orthorhombic BaNiC2 [Amm2, No. 38], at 300 K / DFT (r2SCAN) / frequency below which heat is carried in 100 nm grains (50%) 100 cm-1 / frequency below which heat is carried in 100 nm grains (90%) 310 cm-1
rhombohedral ScAl(BO3)2 [R-3, No. 148], at 600 K / DFT (r2SCAN) / frequency below which heat is carried in 100 nm grains (50%) 160 cm-1 / frequency below which heat is carried in 100 nm grains (90%) 378 cm-1